Computed values

When GeMg2O6Si [Amm2] (m/n superlattice, m = 2, n = 2) is calculated with PBEsol0, the computed band gap is 6.18 eV. We ran DFT-LDA on PtPdNiAl intermetallic [Pmmm] and found that its computed band gap is 0.00 eV. We ran GGA-PBEsol on NbNi intermetallic [P4/mmm] and found that its computed band gap is 0.00 eV. We ran MS2 on AsBGeSi [I212121] (m/n superlattice, m = 1, n = 1) and found that its computed band gap is 0.37 eV. We ran DD-PBE0 on cubic AsB [F-43m] and found that its computed band gap is 1.70 eV. In the lab, it shows a band gap of 1.82 eV (zincblende). We ran vdW-DF2 on Sr2CoGe (strontium cobalt germanide) [R3m] and found that its computed band gap is 0.00 eV. We ran GGA-PBEsol on TiCoNiAl2 intermetallic [Pc] (m/n superlattice, m = 2, n = 2) and found that its computed band gap is 0.00 eV. When GeMg2O6Sn [C2/m] (m/n superlattice, m = 1, n = 1) is calculated with evGW0@r²SCAN, the computed band gap is 4.79 eV. When GeS4Si [P-3m1] (m/n superlattice, m = 1, n = 1) is calculated with HSE06+D3, the computed band gap is 1.51 eV. We ran GGA-PBEsol on F2SSc2Se [P21/m] (m/n superlattice, m = 2, n = 2) and found that its computed band gap is 0.35 eV. We ran v2-sregTM on ScAgCuGa intermetallic [F-43m] and found that its computed band gap is 0.00 eV. We ran GW (G0W0@r²SCAN) on Ag2Bi2S3Se3Sr2 [P-1] (m/n superlattice, m = 2, n = 2) and found that its computed band gap is 1.67 eV. When InSnCu2 intermetallic [P-6m2] (m/n superlattice, m = 3, n = 3) is calculated with HSE, the computed band gap is 0.00 eV. We ran DFT-LDA on rock-salt InSe and found that its computed band gap is 0.00 eV. Measurements on InSe (phase not stated) find a band gap of 1.2 eV (direct, bulk). We ran HISS on a sheet of CrSCl (two layers, parallel, Cl over Cl) and found that its computed band gap is 2.81 eV. When HfCrCu6 intermetallic [P4/mmm] (m/n superlattice, m = 1, n = 1) is calculated with PBEsol+DMFT, the computed band gap is 0.00 eV. When IrSn2 [Fm-3m] is calculated with GGA-PBEsol, the computed band gap is 0.00 eV. In the lab, IrSn2 (Fm-3m) shows a band gap of 0 eV (a metal, no gap). When Cd3MgS2Se2 [R3m] (m/n superlattice, m = 2, n = 2) is calculated with GW (G0W0@r²SCAN), the computed band gap is 2.05 eV. We ran MS-PBEl on MgYAu2Zn2 intermetallic [P-3m1] and found that its computed band gap is 0.00 eV. When AsMo2P [Pmm2] (m/n superlattice, m = 1, n = 1) is calculated with GGA-PBEsol, the computed band gap is 0.00 eV. We ran r²SCAN on Pb3Se2SnTe2 [Cm] and found that its computed band gap is 0.73 eV. We ran GGA-PBEsol on Fe2CoAl2Ga2 [Cmm2] (2 + 2 superlattice) and found that its computed band gap is 0.00 eV. When RbAgCdSe2 [I-4m2] is calculated with DD-PBE0, the computed band gap is 1.51 eV. When TiCoB3 (titanium cobalt boride) [Cmcm] is calculated with PBEsol+DMFT, the computed band gap is 0.00 eV. We ran DSH on AlGaS2Te [Pmm2] (m/n superlattice, m = 2, n = 2) and found that its computed band gap is 3.69 eV. When Cu2GeSSe2 [Cmc21] is calculated with HSEsol, the computed band gap is 0.93 eV. When AgAu intermetallic [Pmma] (m/n superlattice, m = 1, n = 1) is calculated with r²SCAN-L, the computed band gap is 0.00 eV. We ran TASK on SnO2 [P42/nmc] and found that its computed band gap is 2.64 eV. Measurements on SnO2 (rutile, P42/mnm) find a band gap of 3.5 eV. When RbCuC2 (rubidium copper carbide) [P42/mmc] is calculated with HSE, the computed band gap is 3.28 eV. When Cu4LaLi2P4Y [P-3m1] (m/n superlattice, m = 1, n = 1) is calculated with r²SCAN, the computed band gap is 0.00 eV. When Cu2GeSe2Te [Cmc21] is calculated with HSE, the computed band gap is 0.76 eV. When Zr2InN (zirconium indium nitride) [R-3m] is calculated with vdW-DF2, the computed band gap is 0.00 eV.